We ran rev-vdW-DF2 on CH₂C(C)CH* → CH₂CC* + CH* on Ru(0001) and found that its C-C distance in the transition state (breaking bond) is 1.87 Å, its magnitude of the transition state's imaginary frequency (rigid slab) is 438 cm-1, its net Bader charge on the adsorbate in the transition state is -0.93 e and its zero-point correction to the forward barrier is -0.08 eV.